Simulation summary

Compound  Space group  Case  Method  Highest principal lattice thermal conductivity at room temperature from the Peierls–Boltzmann equation with the HSE06 hybrid functional [W/(m·K)]  Average isotopically pure lattice thermal conductivity at room temperature (BTE, HSE06) [W/(m·K)]  HSE06-BTE ratio of four-phonon to total scattering for heat-conducting modes at room temperature [%]  HSE06 BTE mean free path Λ$_{50}$ at 50% thermal conductivity accumulation at room temperature [nm]  BTE-calculated a-axis lattice thermal conductivity κ$_{L}$ at room temperature at the HSE06 level [W/(m·K)]  HSE06-BTE κ$_{l}$ ∥ b at room temperature [W/(m·K)]
ZrPdSn intermetallic  F$\bar{4}$3m, No. 216  temperature: 300  hybrid DFT (HSE06)  16.22  17.53  4.9  48.0  16.22  16.22
silver cadmium indium selenide (AgCd$_{2}$InSe$_{4}$)  I$\bar{4}$2m, No. 121  temperature: 300  hybrid DFT (HSE06)  3.11  3.07  30.6  131.7  3.02  3.02